Simulation summary

* orthorhombic Co2 Fe5 Ni1 (Cmm2, No. 35), uniaxial strain ∥ [100]: -2%: DFT (PBEsol) lattice constant a 2.754 Å, lattice constant b 3.961 Å, lattice constant c 15.88 Å, density 8.736 g/cm³, mean distance to the nearest neighbour 2.408 Å, shortest distance from Fe to its first shell of neighbours 2.403 Å
* V5W2Cr (I4/mmm): r2SCAN meta-GGA lattice constant a 4.272 Å, lattice constant c 11.95 Å, density 10.26 g/cm³, mean distance to the nearest neighbour 2.588 Å, shortest distance from V to its first shell of neighbours 2.574 Å, longest distance from V to its first shell of neighbours 3.104 Å